Computed values

akimotoite (MgSiO$_3$), rhenium dopant on a silicon site, 1 in 8
functional: optB86b-vdW
computed ε(lowest unoccupied) − ε(highest occupied): 1.177 eV

ordered PbS$_{0.625}$Se$_{0.375}$ (Pm), neutral lead vacancy (site 1 of 8), 32-atom cell, from the pure elements
functional: r²SCAN+rVV10
remark: doubtful: it includes the strain energy of another functional's geometry
E$_f$: 2.73 eV

titanium tantalum carbide Ti$_5$Ta$_3$C$_4$ (Cm), silicon dopant on a carbon site (next to 2 Ta and 4 Ti), 1 in 8
functional: r2SCAN
substitution energy: 3.55 eV

Rb2Te5 (C2/m), (110) surface, 20.2 Å film
functional: HSE06
mean distance to the closest neighbouring atom: 3.057 Å
height difference between the highest and lowest nuclei in the film: 18.50 Å
shortest nearest-neighbor distance: 2.747 Å

Rh$_2$Co intermetallic (P-3m1), (10-10) facet, 9.1 Å film
functional: mBEEF
N(E) within ~0.2 eV of E$_F$: 1.226 states/eV per atom
spin polarization near the Fermi level: -19.47 %
maximum atom-resolved spin moment: 2.105 μ_B

Magnéli phase Ti$_5$O$_9$
functional: HSE06
maximum atom-resolved spin moment: 0.561 μ_B

ordered Ga$_{0.2}$Al$_{0.8}$N (Cm), neutral gallium vacancy, 50-atom cell, from the pure elements
functional: r²SCAN+D3(BJ)
remark: doubtful: it includes the strain energy of another functional's geometry
E$_f$: 7.66 eV

hafnium tin germanide Hf$_6$Sn$_2$Ge, (10-10) surface slab, about 13 Å thick (on the ordered crystal's own axes), with Zn for the outermost Sn
functional: PBEsol
work function Φ: 3.81 eV

K4BaU3O12 (Im-3m), Pu substituting for U, 1 in 6
functional: PBEsol+U+D3(BJ)
total spin moment per cell: 2 μ_B
maximum atom-resolved spin moment: 1.942 μ_B

HfTi$_2$Al$_2$ intermetallic, (100) surface slab, about 7 Å thick (on the ordered crystal's own axes), with In for the outermost Al
functional: MS1
N(E) within ~0.2 eV of E$_F$: 1.010 states/eV per atom

Fe$_5$Co$_2$Ni intermetallic (I4/mmm), neutral nickel on the cobalt site, 32-atom cell, from the pure elements
functional: PBEsol
E$_f$: 0.32 eV

Sc$_6$AsS$_5$(010) slab (C2/m), 11.0 Å film
functional: HSE06
N(E) within ~0.2 eV of E$_F$: 0.346 states/eV per atom